DFT results

HSE06 gives ordered Sr₀.₅Ca₁.₅Ga (P4mm) a calculated bandgap energy of 0.00 eV.
CAM-B3LYP predicts that ordered Sc₀.₅In₀.₂₅Ga₀.₂₅N (R3m) has a calculated bandgap energy of 5.46 eV.
DD-PBE0 predicts that BeZn3SeTe3 (Cm) has a calculated bandgap energy of 1.94 eV.
M08-SO predicts that NaK3TiS4 (P-43m) (on the lattice of NaAg3TiS4) has a calculated bandgap energy of 5.04 eV.